{"formula": "AgCrSeTe", "sg": "R3m", "case": "(11-20)-oriented surface, 8.6-Å-thick slab", "xc": "DFT (PBEsol)", "net magnetization [μB/atom]": 0.8}
{"formula": "Ta3Nb4VN8", "sg": "Cm", "xc": "DFT (r2SCAN)", "ΔE_f [eV/atom]": -1.3}
{"formula": "PdTaNbS6", "sg": "Cm", "xc": "rev-vdW-DF2", "mean density of states in a window of roughly ±0.2 eV centred on E_F [states/eV per atom]": 0.161}
{"formula": "GaSc5N6", "sg": "Pm", "case": "point defect V_N⁰ (site 5 of 6), 24-atom host supercell", "xc": "DFT (LDA)", "calculated largest eigenvalue gap in the neighborhood of the Fermi level [eV]": 0.667, "calculated gap between the highest occupied and lowest unoccupied levels [eV]": 0.000}